Simulation summary

HSE06 hybrid DFT predicts that As4S3 (space group R3m) has a theoretical smallest direct gap of 3.07 eV.
r2SCAN meta-GGA predicts that a (001)-oriented tetragonal Nb2MoSe surface (space group P4/nmm, #129) has a vacuum work function of 4.0 eV.
HSE06 hybrid DFT gives LaBi2Te4I (space group R3m) a theoretical smallest direct gap of 1.37 eV.
r2SCAN meta-GGA predicts that triclinic La3Sc(BO3)4 (space group P-1, #2) has a net magnetic moment μ of 0.0 μB per atom.
r2SCAN meta-GGA predicts that orthorhombic CaAuO2 (space group Cmce, #64) has a modulus of elasticity in shear of 37 GPa and a modulus of elasticity in tension of 99 GPa.
MPB, on r²SCAN with the gap of HSE06 predicts that hexagonal BaBe3O4 (space group P-62c, #190) has a minimum wavelength for anomalous GVD in a waveguide of 564 nm.
r²SCAN, from the optical spectrum gives orthorhombic CaAlSi (space group Pnma, #62) a free-carrier plasma energy of 3.74 eV.
r²SCAN+U gives CuAmO2 (space group P63/mmc) a net magnetic moment μ of 0.0 μB per atom.